Calculated properties

Ga2CoIr2FeHf2 in No. 115 by PBEsol => cell volume per atom 14 Å³/atom
GaB2As3 in No. 186, -1% biaxial strain in the (0001) plane by r2SCAN => cell volume per atom 16 Å³/atom
Mg2GaAl3O8 in R3m, -2.4% biaxial strain in the (10-10) plane by SevenNet-l3i5 (machine-learned potential) => cell volume per atom 10 Å³/atom
Cu3ZnO4 in No. 223 by SevenNet-l3i5 (machine-learned potential) => cell volume per atom 10 Å³/atom